Calculated properties

[transition-state theory on rev-vdW-DF2//r²SCAN+rVV10] a-HfO2 (6.7 OH/nm²), reaction O-H* + Hf(NO3)4 → O-Hf(NO3)3* + HNO3 at a full inhibitor layer of aniline (bound by aniline + OH* → C6H6N* + H2O; 4.2 per nm²), 1.19 nm² surface unit cell, gas-phase pressure of 10 Pa (remark: not checked against measurements; a surface atom is drawn up, over an unknown barrier; from a constrained structure, not a true saddle; one patch of a glass that a learned potential made; the top may be a constrained point on the way into the layer; with estimated vibrations): log₁₀ of the net reaction rate per surface site (s⁻¹) at 150 °C, side reactions ignored = -25.2, log₁₀ of the net reaction rate per surface site (s⁻¹) at 250 °C, side reactions ignored = -21.1, log₁₀ of the net reaction rate per surface site (s⁻¹) at 350 °C, side reactions ignored = -18.3
[transition-state theory on r²SCAN+rVV10] a-SiO2 (4.1 OH/nm²), reaction O-H* + RuCpEt(CO)2 → O-Ru(C5H5)(CO)2* + C2H6 (RuCpEt(CO)2 = dicarbonyl(cyclopentadienyl)(ethyl)ruthenium) at a full inhibitor layer of acetic acid (bound by AcOH + OH* → C2H3O2* + H2O; 3.4 per nm²), 1.45 nm² surface unit cell, gas-phase pressure of 10 Pa (remark: not checked against measurements; a higher saddle may lie on the way; a spectator ligand has slipped on or left its metal; an unconfirmed saddle; one patch of a glass that a learned potential made; the separated products may be too high; the slab has a lower form; with estimated vibrations): log₁₀ of the net reaction rate per surface site (s⁻¹) at 150 °C, side reactions ignored = -31.1, log₁₀ of the net reaction rate per surface site (s⁻¹) at 250 °C, side reactions ignored = -25.4, log₁₀ of the net reaction rate per surface site (s⁻¹) at 350 °C, side reactions ignored = -21.5
[transition-state theory on rev-vdW-DF2//r²SCAN+rVV10] bare Ru(10-10), reaction Ru(EtCp)2 → C14H17Ru* + H* (by C-H scission; Ru(EtCp)2 = bis(ethylcyclopentadienyl)ruthenium) at a full inhibitor layer of (dimethylamino)trimethylsilane (bound by SiMe3(NMe2) → SiC5H14N* + ½ H2; 2.2 per nm²), less one molecule per cell,, 0.92 nm² cell, gas at 10 Pa (remark: not checked against measurements; assumes that the H is carried off; crowded by its periodic images; its electronic state is in doubt; r2SCAN+rVV10's magnetism here may be an artefact; with estimated vibrations): log₁₀ of the net reaction rate per surface site (s⁻¹) at 150 °C, side reactions ignored = 4.2, log₁₀ of the net reaction rate per surface site (s⁻¹) at 250 °C, side reactions ignored = 4.1, log₁₀ of the net reaction rate per surface site (s⁻¹) at 350 °C, side reactions ignored = 3.9
[transition-state theory on r²SCAN+rVV10] bare Cu(111) surface, reaction CoCp(CO)2 → Co(C5H5)(CO)* + CO* (CoCp(CO)2 = dicarbonyl(cyclopentadienyl)cobalt) at a full inhibitor layer of acetic acid (bound by AcOH → C2H3O2* + ½ H2; 6.7 per nm²), less one molecule per cell,, 1.48 nm² surface unit cell, gas-phase pressure of 10 Pa (remark: not checked against measurements; the inhibitors move aside, over an unknown barrier; the product can fall back, so it assumes a further step that takes 1 s; with estimated vibrations): log₁₀ of the net reaction rate per surface site (s⁻¹) at 150 °C, side reactions ignored = -22.5, log₁₀ of the net reaction rate per surface site (s⁻¹) at 250 °C, side reactions ignored = -20.8, log₁₀ of the net reaction rate per surface site (s⁻¹) at 350 °C, side reactions ignored = -19.5
[transition-state theory on rev-vdW-DF2//r²SCAN+rVV10] bare W(110) surface, reaction [C4H9S]* + Mo(PhEt)2 → [C4H9S]Mo(PhEt)* + PhEt (Mo(PhEt)2 = bis(ethylbenzene)molybdenum) at a full inhibitor layer of butanethiol (bound by BuSH → C4H9S* + ½ H2; 6.1 per nm²), 1.48 nm² surface unit cell, gas-phase pressure of 10 Pa (remark: not checked against measurements; a structure isn't fully relaxed; from a constrained structure, not a true saddle; its electronic state is in doubt; the final products' energy is unknown; with estimated vibrations): log₁₀ of the net reaction rate per surface site (s⁻¹) at 150 °C, side reactions ignored = -114.6, log₁₀ of the net reaction rate per surface site (s⁻¹) at 250 °C, side reactions ignored = -93.3, log₁₀ of the net reaction rate per surface site (s⁻¹) at 350 °C, side reactions ignored = -78.8
[transition-state theory on optB88-vdW//r²SCAN+rVV10] bare TiN(100), reaction RuCpEt(CO)2 → Ru(C5H5)(CO)2* + Et* (RuCpEt(CO)2 = dicarbonyl(cyclopentadienyl)(ethyl)ruthenium) at a full inhibitor layer of bis(dimethylamino)dimethylsilane (bound by SiMe2(NMe2)2 → SiC4H12N* + C2H6N*; 1.1 per nm²), less one molecule per cell,, 1.78 nm² cell, gas at 10 Pa (remark: not checked against measurements; its electronic state is in doubt; the product can fall back, so it assumes a further step that takes 1 s; with estimated vibrations): log₁₀ of the net reaction rate per surface site (s⁻¹) at 150 °C, side reactions ignored = 3.7, log₁₀ of the net reaction rate per surface site (s⁻¹) at 250 °C, side reactions ignored = 2.7, log₁₀ of the net reaction rate per surface site (s⁻¹) at 350 °C, side reactions ignored = 0.3
[transition-state theory on optB88-vdW//r²SCAN+rVV10] β-Si3N4(0001) with 6.0 Si-H and 6.0 NH per nm², reaction MoF6 → MoF5* + F* (opening one of the surface's Si-N bonds), 1.50 nm² cell, gas at 10 Pa (remark: r2SCAN+rVV10 missed its lab check on sticking probabilities; includes a rearrangement of the surface; the adsorbed molecule has a nearly broken bond; the path was followed in a higher electronic state; the product can fall back, so it assumes a further step that takes 1 s; with estimated vibrations): log₁₀ of the net reaction rate per surface site (s⁻¹) at 150 °C, side reactions ignored = -21.3, log₁₀ of the net reaction rate per surface site (s⁻¹) at 250 °C, side reactions ignored = -15.7, log₁₀ of the net reaction rate per surface site (s⁻¹) at 350 °C, side reactions ignored = -14.8, log₁₀ of the net reaction rate per surface site (s⁻¹) at 450 °C, side reactions ignored = -14.6
[transition-state theory on optB88-vdW//r²SCAN+rVV10] a-Al2O3 (7.2 OH/nm²), reaction O-H* + MoCl5 → O-MoCl4* + HCl at a full inhibitor layer of benzoic acid (bound by PhCOOH + OH* → C7H5O2* + H2O; 4.5 per nm²), 1.11 nm² surface unit cell, gas-phase pressure of 10 Pa (remark: not checked against measurements; from a constrained structure, not a true saddle; one patch of a glass that a learned potential made; the final products' energy is unknown; the slab has a lower form; with estimated vibrations): log₁₀ of the net reaction rate per surface site (s⁻¹) at 250 °C, side reactions ignored = -42.9, log₁₀ of the net reaction rate per surface site (s⁻¹) at 400 °C, side reactions ignored = -33.9, log₁₀ of the net reaction rate per surface site (s⁻¹) at 550 °C, side reactions ignored = -28.1